Computed values

non-crystalline Al-doped HfO$_{2}$ (17 cation % Al) by r2SCAN+rVV10 (remark: a learned potential made the glass) -> mean Born charge (Al) 2.99 e, mean Born charge (Hf) 4.95 e, mean Born charge (O) -2.41 e
non-crystalline Zr-La-Si-O (cation ratio Zr:La:Si = 50:38:12) by r2SCAN+rVV10 (remark: a learned potential made the glass) -> harmonic heat capacity (500 K) 0.481 J/(g K), harmonic heat capacity (600 K) 0.496 J/(g K)
amorphous Co74B26 by DFT-r2SCAN (remark: a learned potential made the glass; this method failed its lab check) -> vibrational thermal conductivity at 300 K 0.92 W/(m K)
non-crystalline Ta-Zr-O (cation ratio Ta:Zr = 74:26) by r2SCAN+rVV10 (remark: a learned potential made the glass; this method failed its lab check; its conductivities tend to be low) -> Allen-Feldman thermal conductivity at 300 K 0.766 W/(m K), thermal diffusivity at 300 K 0.330 mm²/s
non-crystalline (Ta$_{0.86}$Nb$_{0.14}$)$_{2}$O$_{5}$ by r2SCAN+rVV10 (remark: a learned potential made the glass; this method failed its lab check; its conductivities tend to be low) -> Allen-Feldman thermal conductivity (100 K) 0.365 W/(m K), Allen-Feldman thermal conductivity (150 K) 0.489 W/(m K), Allen-Feldman thermal conductivity (200 K) 0.577 W/(m K), Allen-Feldman thermal conductivity (250 K) 0.640 W/(m K), Allen-Feldman thermal conductivity (400 K) 0.749 W/(m K), Allen-Feldman thermal conductivity (500 K) 0.786 W/(m K)
amorphous B63Sr37 oxide by r2SCAN+rVV10 (remark: a learned potential made the glass) -> harmonic heat capacity (500 K) 0.748 J/(g K), harmonic heat capacity (600 K) 0.795 J/(g K)
amorphous Zn57Al18Si18Sn7 oxide by r2SCAN+rVV10 (remark: a learned potential made the glass) -> harmonic heat capacity (500 K) 0.659 J/(g K), harmonic heat capacity (600 K) 0.686 J/(g K)
non-crystalline B-Y-P-O (cation ratio B:Y:P = 68:17:15) by r2SCAN+rVV10 (remark: a learned potential made the glass) -> longitudinal speed of sound 4.93 km/s, transverse speed of sound 2.77 km/s
non-crystalline Si$_{2}$N$_{2}$O, C$_{\mathrm{Si}}$ center, mean of the individual site values by DFT-HSE06 (remark: this method missed its lab check in oxides; a learned potential made the glass; often inside a band) -> vertical level above valence band (charge -1 to -2) 5.47 eV, vertical level below conduction band (charge -1 to -2) -0.66 eV
non-crystalline Sn-In-Ga-Zn-O (cation ratio Sn:In:Ga:Zn = 57:20:14:9) by r2SCAN+rVV10 (remark: a learned potential made the glass; this method failed its lab check; its conductivities tend to be low) -> Allen-Feldman thermal conductivity (600 K) 0.954 W/(m K)
amorphous Hf47Zr30Al23 oxynitride with 31% N by r2SCAN with HSE06's shift (remark: a learned potential made the glass) -> computed Tauc gap 3.701 eV, refractive index at 633 nm 2.274
non-crystalline InGaZnO$_{4}$, Mn$_{\mathrm{Ga}}$ center by DFT-HSE06 (remark: this method failed its lab check; a learned potential made the glass; often metastable) -> standard deviation over sites of the transition level above valence band (0/-1) 0.31 eV